Computed values

At the r2SCAN+rVV10 level, a single Ir adatom on W(110) under 3% of biaxial compression shows a shortest adatom–W bond length at the saddle point of the hop with the lowest activation energy of 2.39 Å, an elevation above the unadsorbed surface's outermost atom at the activated state of the easiest hop of 1.94 Å, a QTAIM (Bader) charge at the saddle point of the lowest-barrier hop of -0.79 e and a magnitude of the Hirshfeld atomic spin population N↑ − N↓ of the adatom at the easiest hop's saddle point of 0.00 μ_B.